Computed values

Task: estimate the r²SCAN result for tetragonal Ta2V (space group I4/mmm).
Answer: C13 160.6 GPa, C33 275.3 GPa, C44 52.27 GPa, ν (Hill average) 0.375, polycrystalline longitudinal elastic wave velocity vl 4.422 km/s and polycrystalline shear wave velocity 1.975 km/s